Within r2SCAN+rVV10, the reaction HfCl4 → HfCl3* + Cl* at a full inhibitor layer of isopropanol (bound by iPrOH → C3H7O* + ½ H2; 3.8 per nm²) on bare Ru(0001) (1.57 nm² cell) (remark: not checked against measurements; the inhibitors move aside, over an unknown barrier) is found to have a reaction energy (from the separated reactants to the adsorbed products) of -2.05 eV.
The reaction MoCl5 → MoCl4* + Cl* at a full inhibitor layer of butylphosphonic acid (bound by BuPO3H2 → PC4H10O3* + ½ H2; 5.9 per nm²), less one molecule per cell, on bare Mo(110) (1.54 nm² cell) was studied in rev-vdW-DF2//r2SCAN+rVV10 (remark: not checked against measurements; a product has no bond to the surface, and might desorb; the inhibitors move aside, over an unknown barrier; the reference layer relaxed to a lower form), where its reaction energy (from the separated reactants to the adsorbed products) equals -1.47 eV.
The reaction Si-O + HBr → Si-Br + H-O of one molecule with one Si-O bond in amorphous SiO2 (at one 1.6 Å bond picked as typical, with the attacked Si bonded to 4 O, and the leaving O to 2 Si at an angle of 165° to the bond) was studied in r2SCAN on r2SCAN+rVV10 geometries (remark: the same calculation in r2SCAN+rVV10 missed its lab check on reaction energies; a learned potential made the glass; the attacked bond doesn't fully break), where its reaction energy (from the free gas and the empty glass, negative if favourable) equals 1.54 eV.